Computed values

Crystal, Space group, Functional, Calculated band gap [eV]
CaIrP, P213, r2SCAN, 0.00
strontium magnesium fluoride, P21, HSE06, 9.09
Zn2Au8Mn, C2/m, r2SCAN, 0.00
RhBaK2O4, I-4m2, HSE06, 2.46